Simulation summary

r²SCAN+SOC predicts that a (100) slab of Ba2TiSe4 (I4/mmm) (film thickness 12.3 Å) (remark: doubtful: it includes the strain energy of another functional's geometry) has a surface energy of 0.45 J/m². N12 gives a (101) slab of Hf5VRu4 (P4/mmm) (film thickness 12.6 Å) (remark: not the ground state; doubtful: it includes the strain energy of another functional's geometry) a surface energy of 2.93 J/m². DFT-r2SCAN gives a (10-10) slab of Zr3Co2PdAl3 (P-62m) (film thickness 18.0 Å) a surface energy of 2.29 J/m². DFT-PBEsol gives a (101) slab of Co2PtNi2Al5 (P4/mmm) (film thickness 11.1 Å) a surface energy of 2.53 J/m². DFT-HSE06 gives the (001) surface of Ni3Si4 (C2/m) (9.0 Å film) (remark: doubtful: it includes the strain energy of another functional's geometry) a surface energy of 1.54 J/m². DFT-r2SCAN predicts that a (110) slab of BiO2 (C2/c) (film thickness 5.9 Å) has a surface energy of 1.06 J/m². PET-MAD-S 1.6 (machine-learned potential) predicts that a (101) slab of MoPt3Cu2 (P4/mmm) (film thickness 10.7 Å) (remark: doubtful: the cell, or its vacuum, may be too small for this result) has a surface energy of 2.33 J/m². DFT-HSE06 predicts that a (10-10) slab of LaAgAl4Ge2 (R-3m) (film thickness 3.7 Å) (remark: doubtful: it includes the strain energy of another functional's geometry) has a surface energy of 1.16 J/m². HSE03 predicts that a (11-20) slab of Co2PtTe6 (P-31m) (film thickness 10.0 Å) (remark: doubtful: it includes the strain energy of another functional's geometry) has a surface energy of 0.79 J/m². r²SCAN+SOC predicts that the (001) surface of ZrRuIn (Cmcm) (11.0 Å film) (remark: doubtful: it includes the strain energy of another functional's geometry) has a surface energy of 1.67 J/m². DFT-HSE06 predicts that a (100) slab of SrCoSi (P4/nmm) (film thickness 9.7 Å) (remark: doubtful: it includes the strain energy of another functional's geometry) has a surface energy of 1.22 J/m². PET-OMAD-S (machine-learned potential) predicts that a (10-10) slab of Cd3SSe2 (P63mc) (film thickness 7.3 Å) has a surface energy of 0.31 J/m². r²SCAN+SOC gives the (001) surface of Pd8InGa2 (Immm) (6.1 Å film) (remark: doubtful: it includes the strain energy of another functional's geometry) a surface energy of 1.52 J/m². r²SCAN+SOC predicts that a (100) slab of Ca2HfO4 (Pbam) (film thickness 5.7 Å) has a surface energy of 1.62 J/m². rev-vdW-DF2 predicts that a (100) slab of RuB (I41md) (film thickness 8.5 Å) (remark: doubtful: it includes the strain energy of another functional's geometry) has a surface energy of 3.52 J/m². MACE-MPA-0+D3(BJ) (machine-learned potential) gives the (100) surface of In4AlAs5 (I-4) (4.7 Å film) a surface energy of 0.93 J/m².